{"compound": "orthorhombic Al4 As3 Ga1 P2", "space_group": "No. 44", "method": "r²SCAN", "theoretical energy band gap [eV]": 1.76}
{"compound": "(110)-oriented zircon-type YCrO4 surface", "system": "5.0 Å film", "method": "r²SCAN", "theoretical energy band gap [eV]": 0.40}